orthorhombic GaAl2As3 in Cmc21
functional: PET-MAD-S 1.6 (machine-learned potential)
compression modulus: 68 GPa

La3AlO in P4/mmm
functional: HSE06
compression modulus: 60 GPa

BaInAlGe2 in P3m1
functional: PBEsol
compression modulus: 50 GPa

LuAl in Pm-3m
functional: r2SCAN
compression modulus: 72 GPa

cubic LiHfPdGa in F-43m
functional: PBEsol
compression modulus: 131 GPa

SrMgAu2In2 in P-3m1
functional: PBEsol
compression modulus: 59 GPa

tetragonal BaAg2S2 in I4/mmm
functional: PBEsol
compression modulus: 65 GPa

Hf2PdPt3Au2 in C222
functional: PBEsol
compression modulus: 222 GPa

cubic SrCaAgBi in F-43m
functional: MACE-MPA-0 (machine-learned potential)
compression modulus: 30 GPa

orthorhombic MgSiAs2 in Pna21
functional: PBEsol
compression modulus: 62 GPa

rhombohedral Sc2InAlN4 in R-3m
functional: PBEsol
compression modulus: 213 GPa

rhombohedral K3BiF6 in R3
functional: PBEsol
compression modulus: 27 GPa